formula	system	method	remark	result
isolated neutral Pd–Sn atom pair	lowest state found, referenced to the free atoms	scalar-relativistic LDA	not checked against measurements	interaction energy (0.8 Å apart) 629.9 eV; interaction energy (0.9 Å apart) 394.6 eV; interaction energy (1 Å apart) 253.2 eV; interaction energy (1.1 Å apart) 163.9 eV; interaction energy (1.2 Å apart) 105.5 eV; interaction energy (1.3 Å apart) 66.98 eV
amorphous MoO3 with 4.1 OH per nm² (a model of molybdenum's native oxide)	reaction C3H9Si* + H2O → C3H10OSi + H* at a full inhibitor layer of (dimethylamino)trimethylsilane (bound by SiMe3(NMe2) + H* → SiC3H9* + C2H7N; 2.7 per nm²), 1.46 nm² cell	ωB97M-V//r2SCAN+rVV10	r2SCAN+rVV10 missed its lab check on layers' densities and losses; one patch of a glass that a learned potential made	reaction energy (from the separated reactants to the adsorbed products) -0.20 eV; reaction energy (from the separated reactants to the separated products) 0.54 eV; desorption energy of the gaseous product 0.73 eV